First-principles data

Calculations on diffusion of H along the Cu(111)–β-Si3N4(0001) coincidence boundary (near-coincidence 9:1 cell, rotated through 0°, Si3N4 layer under -0.3% and -0.3% in-plane strain) with RPBE (remark: the same calculation in r2SCAN missed its lab check; an idealized interface) yield an energy of substitutional H relative to the lowest-energy H configuration there of 0.42 eV and an energy of the H interstitial relative to the lowest-energy H configuration there of 0.00 eV.

Calculations on migration of H atoms through the bulk copper lattice with r²SCAN (remark: this method missed its lab check) yield an energy of substitutional H relative to the lowest-energy H configuration there of 0.96 eV and an energy of the H interstitial relative to the lowest-energy H configuration there of 0.00 eV.

With GGA-PBEsol, we obtain for H diffusion along the Σ = 5 symmetrical [001] tilt boundary on the (310) plane in body-centred cubic W (remark: the same calculation in r2SCAN missed its lab check) an energy of substitutional H relative to the lowest-energy H configuration there of 2.20 eV and an energy of the H interstitial relative to the lowest-energy H configuration there of 0.00 eV.